DFT results

PBE+D3(BJ) gives a two-dimensional (2D) nanosheet of BiSbSTe2 (180°-twisted bilayer, Te-on-Te stacking) an interlayer binding energy of the bilayer of 0.392 J/m².